Calculated properties

| Crystal | Space group | System | Method | Remark | Result |
|---|---|---|---|---|---|
| tetragonal HfTiCu | I4mm | (110) face, thickness t = 10.7 Å | HISS | - | work function φ 4.10 eV |
| orthorhombic Co$_4$Zn$_4$Sn$_2$SiGe | Imm2 | - | MS-B86bl | doubtful: it includes the strain energy of another functional's geometry | formation energy -0.05 eV atom⁻¹ |